Simulation summary

With r2SCAN on HSE06 geometries, we obtain for strontium incorporated on the aluminum sublattice (Sr_Al) in 2H-aluminum nitride (charge 0, spin 1/2, about Cs symmetry, nucleus: Al with 4 N at 1.87 to 1.90 Å, 3.19 Å from the atom with the most spin) a ²⁷Al quadrupolar coupling constant of 2.13 MHz and a spin-up minus spin-down electron count in the atom's Voronoi cell of -0.001 electrons.
Calculations on an interstitial tantalum atom (Ta_i) in alpha-alumina (charge +1, spin 1, about S6 symmetry, nucleus: Al with 6 O at 1.85 to 1.98 Å, 5.15 Å from the atom with the most spin, mean of 6 alike) with r2SCAN on HSE06 geometries yield a ²⁷Al quadrupolar coupling constant of 2.26 MHz and a spin-up minus spin-down electron count in the atom's Voronoi cell of 0.000 electrons.